| formula | space group | functional | magnetic moment [μB per atom] |
|---|---|---|---|
| Sn3VS3Se5 | Pm | LDA | 0.03 |